| Formula | Space group | Case | Functional | Remark | Result |
|---|---|---|---|---|---|
| 4H-SiC | No. 186 | defect pair of Mg incorporated on the Si sublattice and vanadium incorporated on the Si sublattice, 4H polytype, charge -2, spin 1/2, on the quasi-cubic site of Si and the quasi-cubic site of Si, about C1 symmetry, nucleus: V with 4 C at 1.85 to 2.01 Å, part of the defect and with the most spin | PBEsol on HSE06 geometries | - | net spin on the atom (in its Voronoi cell) 0.906 electrons |
| W | No. 229 | foreign Mo atom on the (110) crystal face, (5 4 -1) vicinal slab, no reconstruction, steps ∥ [1-11], terraces 11.6 Å across, 1 Mo/8.2 Å of step, Mo-for-W substitution in the surface layer at the step foot | DFT (PBEsol) | converged only to about 0.04 eV | change in the work function from the clean surface's 0.00 eV |